DFT results

Formula	Symmetry	System	Functional	Remark	m_e* [m_e]
CoInMgZr	F4̄3m	on the lattice of MgZrIrIn	PBEsol	-	1.28
MgGeTl2In2O8	Cm	-	r2SCAN	doubtful	3.14
LaO₄Ta	Pbca	+1.2% biaxial strain in the (001) plane	PBEsol	-	0.58
BrClIn₂Te₂	Cm	-	HSE06+D3	-	0.36
Cd₄SSe₂Te	P4̄m2	-	TASK	-	0.15
Al₂B₂P₃Sb	Cm	-	r2SCAN	-	0.34
La₂STe₂	R3̄m	+3% biaxial strain in the (0001) plane	HSE06+D3	-	0.66
BiLuO₄	P2₁/c	-	r2SCAN+D3(BJ)	-	0.33
S₄SeSr₆Te	C2/m	at 2 GPa	r2SCAN	doubtful	0.40
CdClI	P2₁/m	+3.6% uniaxial strain along [001], other dimensions held	rev-vdW-DF2	-	0.29
KCO₂H	Cmcm	+2% biaxial strain in the (100) plane, other dimensions held	optPBE-vdW	-	2.27
FKO₃SiSr	P6̄m2	-	LDA	-	0.56
Au₃Bi₂KRb₂	R3̄m	+3% shear strain between [0001] and [11-20]	HSE06	-	0.38
CdK₂SiTe₄	Fmm2	+2.25% biaxial strain in the (010) plane, other dimensions held	r2SCAN+rVV10	doubtful	0.61
GaAl5SbAs5	Pmm2	+3% shear strain between [100] and [010]	PBEsol	-	0.19
Al₂BaGa₂O₇	R32	-	r2SCAN	-	0.47
Cu₂Se₃Si	Cc	-0.8% biaxial strain in the (010) plane	r2SCAN	-	0.12
KMgCuS2	P2/c	-	r2SCAN	-	0.76
BaCa4Te3Se2	Cm	+2.4% biaxial strain in the (010) plane	r2SCAN	doubtful	0.40
Br₂IK	P6₃/mmc	-	mTASK	-	1.45
SeSr	Pm3̄m	on the lattice of BaSe	GLLB-SC	-	0.44
nitronium nitrate (N₂O₅)	-	at 2 GPa	r2SCAN+D3(BJ)	-	7.71
Hf3ZrS8	R-3m	-	HSE06+D3	-	0.48
Zn4AlGaO7	P63/mmc	+1.5% biaxial strain in the (0001) plane	r2SCAN	-	0.25